amorphous InGaZnO4, O atom (neighbours Zn at 2.04 Å (which has 4 O), In at 2.08 Å (5 O), Zn at 2.09 Å (4 O), In at 2.11 Å (5 O); 2.75 Å from the defect) at an O vacancy (charge 0; the missing O was bonded to 2 In and 1 Zn; nearest metals Zn at 1.7 Å, In at 1.8 Å, In at 2.2 Å, Zn at 2.7 Å and Zn at 3.1 Å), broadening = 1 eV, energy calibrated to expt. ZnO peak; r2SCAN with half a core hole (remark: not checked against measurements; a learned potential made the glass); oxygen K-edge photoabsorption cross section at peak 1 of 3: 0.62 Mb; O K-edge XAS peak cross-section (peak 2 of 3): 1.05 Mb; O K-edge XANES peak cross-section (peak 3 of 3): 1.02 Mb